{"formula": "a-InGaZnO (In:Ga:Zn = 3:2:1)", "case": "O atom (bonded to 1 In and 2 Ga; 3.90 Å from the defect) at interstitial H (charge -1; as H on metal; nearest metals In at 1.8 Å, In at 1.9 Å, Ga at 2.9 Å, Ga at 3.0 Å and Ga at 3.1 Å)", "xc": "HSE06 on r2SCAN geometries", "remark": "such values missed their lab check; a learned potential made the glass; usually not the lowest form at this charge; includes a lasting rearrangement of the glass; the sign means little, as η is near 1", "quadrupole coupling C_Q of ¹⁷O [MHz]": 4.84}
{"formula": "amorphous indium gallium oxide with an atomic In:Ga ratio of 1:5", "case": "Ga atom (bonded to 4 O; 3.19 Å from the defect) at an O vacancy holding two H (charge 0; as two H on metals; the missing O was bonded to 3 Ga; nearest metals Ga at 1.9 Å, Ga at 2.0 Å, Ga at 2.1 Å, Ga at 3.7 Å and Ga at 3.9 Å)", "xc": "HSE06 on r2SCAN geometries", "remark": "such values missed their lab check; a learned potential made the glass", "quadrupole coupling C_Q of ⁷¹Ga [MHz]": 9.9}
{"formula": "reaction of WO2Cl2 with PH3 to form WO2(PH2)Cl and HCl in the gas phase", "xc": "CCSD(T)//ωB97X-D3(BJ)", "remark": "the same calculation in ωB97M-V missed its lab check on activation energies; its basis overbinds saddles with such heavy atoms, so the barrier is probably too low", "activation enthalpy at 298 K (from separated reactants, singlet path) [kJ/mol]": 117.4}
{"formula": "Ti2AlC", "sg": "P63/mmc", "case": "N trapped at a vacancy of C, N next to 6 Ti, including the vacancy's formation, N taken from NH3 with release of H2, removed C referred to the pure element", "xc": "RPBE on rescaled r2SCAN geometries", "remark": "not checked against measurements", "solution energy (without zero-point energy) [eV]": -0.71, "solution energy (with zero-point energy from r2SCAN) [eV]": -1.11}
{"formula": "Cl on NiSi2(111), Si-terminated and precovered with 9.5 Cl adatoms/nm²", "case": "1.15 nm² cell", "xc": "rev-vdW-DF2", "remark": "this method missed its lab check on clean surfaces; the surface itself rearranges", "adsorption energy (negative if bound) [eV]": -2.50, "change in adsorption energy from the clean surface (positive if weaker) [eV]": 1.07}
{"formula": "amorphous gallium zinc oxide with an atomic Ga:Zn ratio of 2:1", "case": "O atom (bonded to 1 Ga and 2 Zn at 1.79 to 2.00 Å), defect-free, quenched sample 3", "xc": "r²SCAN", "remark": "such values missed their lab check; a learned potential made the glass; the sign means little, as η is near 1", "quadrupole coupling C_Q of ¹⁷O [MHz]": -4.50, "field-gradient asymmetry η": 0.94}
{"formula": "gaseous AlS", "case": "name: aluminium monosulfide", "xc": "binary-encounter-Bethe (BEB) theory on G0W0 levels//ωB97X-D3(BJ)", "remark": "this method missed its lab check", "peak total electron-impact ionization cross section [Å²]": 8.45}
{"formula": "Si(111), with one OH on each top Si atom", "case": "Cl atom (bonded to Hf; one of 4 alike) of intact adsorbed HfCl4, coverage 0.87 per nm²", "xc": "r2SCAN ΔSCF on r2SCAN+rVV10 geometries", "remark": "its lab check passed, but had no case like this; an idealized termination", "core-level Cl 2p3/2 binding energy (from the vacuum level of the adsorbate-free surface, calibrated to one measured line) [eV]": 203.26}
{"formula": "silicon vacancy (V_Si) in the vicinity of the Si(001)-Si2N2O interface", "case": "0.9 Å into the Si from interface 2, at a site bonded to 1 N + 1 O + 2 Si", "xc": "r²SCAN", "remark": "one site in one model; its rebonding leaves an atom further out short of a bond; a broken-symmetry spin state; the same calculation in HSE06 missed its lab check", "effective correlation energy U (charge +1) [eV]": 0.23}
{"formula": "SiO2/Si(111) stack", "case": "Si atom (bonded to 4 Si at 2.36 to 2.42 Å; 2.4 Å from the defect's centre; 1.5 Å into the Si from the interface) at a Si vacancy (charge -1; spin moment 1 μB; 0.9 Å into the Si from the interface) in a stack", "xc": "HSE06 ΔSCF", "remark": "atoms' shifts narrowly missed their lab check; one small model of the interface; the mean of any spin-split line; the carrier is trapped on other atoms nearby; the frozen core made Si's shifts 12% too large in test molecules", "core-level Si 2p binding-energy shift (relative to the same atom without the defect) [eV]": -0.40}
{"formula": "amorphous In-Ga oxide (In:Ga = 2:1)", "case": "In atom (bonded to 6 O at 2.13 to 2.36 Å), defect-free, quenched sample 5", "xc": "r²SCAN", "remark": "such values missed their lab check, which had only other elements; a learned potential made the glass; the sign means little, as η is near 1", "quadrupole coupling C_Q of ¹¹⁵In [MHz]": -134, "field-gradient asymmetry η": 0.92}
{"formula": "4H-SiC(0001), with one OH on each top Si atom", "case": "band of the O-H stretch of weakly hydrogen-bonded OH bonded to Si (3 modes per cell) at the reacting site after the step O-H* + HfCl4 → O-HfCl3* + HCl, 1.0 nm² cell", "xc": "GGA-PBEsol", "remark": "an idealized termination; the product may have lower forms", "harmonic wavenumber (intensity-weighted mean) [cm-1]": 3530}
{"formula": "monoclinic hafnium oxide", "case": "nearest-neighbor Sc_Hf–H_i pair, charge -1, spin 1/2, about C1 symmetry, nucleus: Hf with 7 O at 2.08 to 2.24 Å, 3.34 Å from the atom with the most spin", "xc": "PBEsol on HSE06 geometries", "remark": "hardly checked against measurements for such a metal; this charge is never the stable one; the orbital term is left out, and may be large; the isotropic part lacks core polarization", "isotropic ¹⁷⁷Hf hyperfine coupling a [MHz]": -8.11, "axial ¹⁷⁷Hf hyperfine coupling b (A∥ = a + 2b) [MHz]": 4.48}
{"formula": "bare Cu(100)", "case": "N atom (bonded to 2 H, and to 2 Cu of the surface) of intact adsorbed NH2, coverage 0.99 per nm²", "xc": "r2SCAN ΔSCF on r2SCAN+rVV10 geometries", "core-level N 1s binding energy (from the Fermi level, calibrated to one measured line) [eV]": 397.55}
{"formula": "cubic gallium aluminum phosphide GaAl3P4", "sg": "P-43m, cubic", "case": "point defect Ru_Al, an ordered alloy", "xc": "r2SCAN with HSE06 band edges", "remark": "less sure for a partly filled d or f shell; a charge may not be stable", "transition level above valence band (-1/-2) [eV]": 2.29, "transition level below conduction band (-1/-2) [eV]": 0.02}
{"formula": "Si28B6P4O75 model of BPSG with three B and two P for every 14 Si", "case": "reaction P=O + H2 → P(H)-OH of one molecule with one P=O bond, at one 1.45 Å bond picked for a low product, with the attacked P bonded to 4 O, and the double bond's O to 1 P, in the product", "xc": "r2SCAN+rVV10", "remark": "the glass is a bond-switching model", "distance from the attacked P to the double bond's O [Å]": 1.59, "distance from the attacked P to the molecule's attacking H [Å]": 1.41, "distance from the molecule's attacking H to the transferred H [Å]": 2.08, "distance from the double bond's O to the transferred H [Å]": 0.98}